Calculated properties

Crystal & Space group & Case & Theory & Remark & Result \\
\hline
Sr₃Zn₃BiAs₂H₃ & R3 & at p = 5 GPa & DFT-PBEsol & - & lowest zone-center optical phonon frequency (negative if imaginary) 75.06 cm^-1 \\
InScCu₂O₂Te₂ & P4mm & at p = 5 GPa & DFT-PBEsol & without LO-TO splitting & highest phonon wavenumber at q = 0 (without LO–TO splitting) 525 cm^-1 \\